First-principles data

LDA predicts that monoclinic SnSTe [P2<sub>1</sub>/m] (+1% isotropic strain within the (010) plane) has an average DOS within approximately ±0.2 eV of the Fermi level of 0.248 states/eV per atom. r2SCAN gives tetragonal CaPbZr<sub>2</sub>O<sub>6</sub> [P4/mmm] a formation energy from the elements of -3.03 eV/atom. SevenNet-0 (machine-learned potential) predicts that Hf3CN2 [C2/m] has an energy relative to the C2/m ordering with 50% unlike pairs of 9.963 meV atom⁻¹. PET-MAD-S 1.6 (machine-learned potential) predicts that D022 NbAl3 [I4/mmm] has an atomic volume of 15.8 Å3/atom. WC predicts that hexagonal YAgO<sub>2</sub> [P-6m2] (initially P-6m2) has a calculated band gap E<sub>g</sub> of 0.00 eV. rSCAN gives a two-dimensional structure of SnGe<sub>3</sub>Se<sub>4</sub> (remark: doubtful: it relaxed to a cell whose proportions differ from the given one's by over 8%) a directionally averaged hole effective mass (harmonic mean) of 0.318 mₑ. r2SCAN gives tetragonal CaMgBiF [P4/nmm] a calculated density of 5.423 g/cm3, a mean nearest-neighbor separation of 2.668 Å, a unit-cell edge length a of 4.391 Å, a c lattice constant of 9.287 Å and an avg. NN distance at the Mg site (8 neighbors) of 3.003 Å. PBE gives rhombohedral CuAlHfTiO<sub>6</sub> [R3] an atomic volume of 10.6 Å3/atom. BLYP predicts that Co3In2Te2 [R-3m] (spins alternating (0001) planes) has an average DOS within approximately ±0.4 eV of the Fermi level of 0.967 states/eV per atom and a largest atomic spin magnetic moment of 0.451 Bohr magnetons. CHGNet 0.3.0 (machine-learned potential) predicts that rhombohedral B<sub>6</sub>P [R-3m] (-1% isotropic strain within the (10-10) plane) has a strain energy of 1.343 meV atom⁻¹ and an average in-plane normal stress (+ tensile, − compressive) of -2.381 GPa. PBE+D3(BJ) predicts that hexagonal InAlS<sub>3</sub> [P6<sub>3</sub>/mmc] has a formation energy from the elements of -0.88 eV/atom. r2SCAN gives rhombohedral PbSn [R-3m] (initially R3m) a calculated density of 8.735 g/cm3, a mean nearest-neighbor separation of 3.147 Å, a unit-cell edge length a of 4.299 Å and a min. NN distance for Pb of 3.147 Å.